At the GGA-PBEsol level, gallium vacancies in α-gallium oxide [R-3c] (charge state -3) (remark: a lower structure may have been missed; this charge state may not be the stable one) shows a distance from the vacancy site to its 3 nearest O neighbors of 2.06 Å and a distance from the vacancy to the 4th to 6th nearest O atoms of 2.22 Å.